{"formula": "amorphous HfO2 with 6.7 OH per nm²", "case": "reaction O-H* + BuCN → O-(BuCN·H)* (BuCN = pentanenitrile), 1.19 nm² cell", "xc": "r²SCAN+rVV10", "remark": "this method missed its lab check on barriers; one patch of a glass that a learned potential made", "activation barrier (from the adsorbed state) [eV]": 1.34, "transition-state energy (relative to the separated reactants) [eV]": 0.16}
{"formula": "the reaction CHNH* → CH* + NH* on Cu(111)", "xc": "rev-vdW-DF2", "C-N distance in the transition state (breaking bond) [Å]": 2.08, "magnitude of the transition state's imaginary frequency (rigid slab) [cm-1]": 354, "net Bader charge on the adsorbate in the transition state [e]": -1.01, "zero-point correction to the forward barrier [eV]": -0.08}
{"formula": "B4 zinc oxide", "case": "tin dopant on a zinc site paired with hydrogen at an interstitial site (Sn_Zn–H_i), charge +1, atom: Sn with 3 O at 2.09 to 2.10 Å, part of the defect", "xc": "r²SCAN ΔSCF", "remark": "such values missed their lab check, which had only other elements", "core-level Sn 3d binding-energy shift (relative to Sn on Zn's site at charge +2) [eV]": -1.73, "initial-state part of the Sn 3d shift (relative to Sn on Zn's site at charge +2) [eV]": -1.55, "final-state (screening) part of the Sn 3d shift (relative to Sn on Zn's site at charge +2) [eV]": -0.18}
{"formula": "the gas-phase dissociative ionization e⁻ + CF3SF5 → SF5CF2⁺ + F + 2 e⁻", "case": "parent molecule: trifluoromethylsulfur pentafluoride", "xc": "PBE0-D3(BJ)//ωB97X-D3(BJ)", "remark": "not checked against measurements", "thermochemical threshold energy at 0 K [eV]": 14.22}
{"formula": "Cu2O(100) with a bridging OH density of 5.6 nm⁻², as a model of the native oxide on Cu", "case": "reaction O-H* + Ru(PhEt)(Et-chd) → O-Ru(PhEt)(Et-chd·H)* (Ru(PhEt)(Et-chd) = (1-ethyl-1,4-cyclohexadiene)(ethylbenzene)ruthenium), 1.43 nm² cell", "xc": "HSE06-D3(BJ)//r²SCAN+rVV10", "remark": "r2SCAN+rVV10 missed its lab check on barriers; a lower path may exist", "transition-state energy (relative to the separated reactants) [eV]": 0.70}
{"formula": "Ag", "sg": "Fm-3m", "case": "Ga-In pair (Ga on Ag's site and In on Ag's site), 108-site supercell, 3.06 Å apart, on lattice sites 2.90 Å apart, sharing 4 host neighbours", "xc": "RPBE on rescaled r²SCAN geometries", "remark": "the same calculation in r2SCAN missed its lab check on indium's pairs in Cu and Ag", "binding energy (positive if they attract) [eV]": -0.031}
{"formula": "isolated neutral Li–Xe atom pair", "case": "lowest electronic state found, classical scattering by the repulsive part of the potential, by centre-of-mass energy", "xc": "scalar-relativistic r²SCAN", "remark": "not checked against measurements", "momentum-transfer cross section (at 100 eV) [Å²]": 2.52, "momentum-transfer cross section (at 300 eV) [Å²]": 1.27, "momentum-transfer cross section (at 1000 eV) [Å²]": 0.522, "momentum-transfer cross section (at 3000 eV) [Å²]": 0.206}
{"formula": "gaseous Ni(O2CH)2⁻", "case": "anion of: bis(formato)nickel", "xc": "ωB97M-V//ωB97X-D3(BJ)", "ground-state spin multiplicity": 2}
{"formula": "gaseous SnBrI", "case": "name: bromoiodotin", "xc": "ωB97X-D3(BJ)", "Hirshfeld charge on the Sn atom [e]": 0.39, "Hirshfeld charge on the Br atom [e]": -0.22, "Hirshfeld charge on the I atom [e]": -0.17}
{"formula": "near-interfacial V_O defect with one S atom added, a-Al2O3 on a-InGaZnO4", "case": "1.5 Å into the amorphous InGaZnO4 from interface 1", "xc": "HSE06 hybrid DFT", "remark": "one site in one model; the carrier is trapped on other atoms nearby; not checked against measurements", "binding energy (positive if bound) relative to a free S atom (charge +1 before and after) [eV]": 3.04, "binding energy (positive if bound) relative to a free S atom (charge 0 before and after) [eV]": 4.43}
{"formula": "SiMe3Cl adsorbed on amorphous SiO2 with 2.1 OSiMe3 and 2.1 OH per nm²", "case": "coverage 0.69 per nm², intact", "xc": "r²SCAN+rVV10", "remark": "one small patch, and a learned potential made the glass", "shortest hydrogen bond (O-H···Cl, from the surface's H to the acceptor) [Å]": 2.40, "largest change in Si-Cl bond length on adsorption [Å]": 0.031}
{"formula": "cubic ZnSe (zinc selenide)", "sg": "F-43m, cubic", "case": "APB on (110), after sliding sideways from the ideal structure, with 2×10²⁰ free holes per cm³", "xc": "r2SCAN meta-GGA", "remark": "not checked against measurements", "fault energy [mJ/m²]": 1873}
{"formula": "Al(C2H5)3Cl* + TaCl4* -> Al(C2H5)2Cl* + Ta(C2H5)Cl4* on Al-terminated Al3Ta (110)", "xc": "RPBE//rev-vdW-DF2", "remark": "this method puts whole depositions too far uphill; the program warned about an electronic state", "reaction energy (each species adsorbed separately) [eV]": 0.56}
{"formula": "isolated neutral Sn–Ta atom pair", "case": "lowest electronic state found, the interaction energy over the bare nuclei's repulsion", "xc": "scalar-relativistic r²SCAN", "remark": "not checked against measurements", "screening function (0.9 Å apart)": 0.00749, "screening function (1 Å apart)": 0.00527}
{"formula": "Br⁻ formation from gas-phase AsOBr2⁻ by neutral loss of AsOBr", "xc": "ωB97M-V//ωB97X-D3(BJ)", "remark": "not checked against measurements", "dissociation energy at 0 K [eV]": 1.73}
{"formula": "cubic CoAl (cobalt aluminide)", "sg": "Pm-3m, cubic", "case": "freestanding (100) thin film (t = 1.27 nm), 9 atomic layers, both faces Al-terminated, 300 K, current along [010]", "xc": "r²SCAN on rescaled PBEsol geometries", "remark": "not checked against measurements", "ballistic conductance per width [G₀/nm]": 10.1, "ballistic conductance per cross-sectional area [×10¹⁵ S/m²]": 0.617, "ratio to the bulk's ballistic conductance per area": 1.48, "ratio to the bulk's conductivity (at the same constant relaxation time)": 1.60, "share of the ballistic conductance in the majority spin channel [%]": 72}